| Formula | Space group | System | Theory | Remark | Substitution energy [eV] |
|---|---|---|---|---|---|
| Ca1 O7 Ti2 Zr1 | No. 5 | substitutional N on the O site (N_O) (site 3 of 4), sublattice concentration 1/21 | SevenNet-0+D3(BJ) (machine-learned potential) | - | 4.7 |
| Ag7 Pd2 | No. 189 | substitutional In on the Ag site (In_Ag) (13-fold site), sublattice concentration 1/21 | HSE06 | doubtful | -0.9 |
| Pd5 Ti3 | No. 123 | substitutional Li on the Ti site (Li_Ti) (next to 9 Pd and 5 Ti), sublattice concentration 1/12 | PBEsol | - | 0.7 |
| Fe13 Ge3 | No. 221 | substitutional Zn on the Ge site (Zn_Ge), sublattice concentration 1/6 | r2SCAN+rVV10 | - | 0.3 |
| anti-NiAs-type NbN | - | substitutional W on the Nb site (W_Nb), sublattice concentration 1/18 | HSE06 | doubtful: it includes the strain energy of another functional's geometry | 2.2 |
| bixbyite La2O3 | - | substitutional Pb on the La site (Pb_La) (site 1 of 2), sublattice concentration 1/16 | SevenNet-0 (machine-learned potential) | - | 6.5 |
| Cu4 In1 Mg1 | No. 216 | substitutional Al on the In site (Al_In), sublattice concentration 1/4 | PBEsol | - | -0.1 |
| Co2 Nb1 V1 | No. 123 | substitutional Ni on the Co site (Ni_Co), sublattice concentration 1/16 | PBEsol | - | 0.1 |